{"compound": "La2PdZnO6", "space_group": "R-3", "system": "neutral Va_La defect, 30-atom host supercell", "method": "hybrid DFT (HSE06)", "mean outward shift of the defect site's first shell of neighbours [Å]": 0.125, "largest shift of a host atom [Å]": 0.186}
{"compound": "PbO2", "space_group": "Pnma", "system": "Li substituting for Pb, 1 in 8", "method": "optB88-vdW", "substitution energy [eV]": 3.28}